First-principles data

## sapphire (Al2O3), hafnium substituting for aluminum complexed with hafnium substituting for aluminum (HfAl–HfAl), charge -1, spin 1/2, about Ci symmetry, nucleus: Al with 6 O at 1.74 to 2.05 Å, 3.34 Å from the atom with the most spin, mean of 2 alike
PBEsol on HSE06 geometries results
remark: the isotropic part lacks core polarization
a_iso(²⁷Al): 22.7 MHz
axial part b of the aluminum-27 hyperfine interaction (A∥ = A_iso + 2b): 1.14 MHz

## AlN, lithium substituting for aluminum (LiAl), charge 0, spin 1, about Cs symmetry, nucleus: Al with 4 N at 1.87 to 1.91 Å, 1.91 Å from the atom with the most spin
r2SCAN on HSE06 geometries results
remark: the isotropic part lacks core polarization
a_iso(²⁷Al): -11.4 MHz
axial part b of the aluminum-27 hyperfine interaction (A∥ = A_iso + 2b): 0.56 MHz

## α-quartz GeO2 (P3121, No. 152), aluminum substituting for germanium (AlGe), charge 0, spin 1/2, about C1 symmetry, nucleus: Al with 4 O at 1.70 to 1.87 Å, part of the defect, 1.87 Å from the atom with the most spin
DD-PBE0 on HSE06 geometries results
remark: HSE06, which gave the structure, may spread the hole too far; the isotropic part lacks core polarization
a_iso(²⁷Al): -22.3 MHz
axial part b of the aluminum-27 hyperfine interaction (A∥ = A_iso + 2b): 1.12 MHz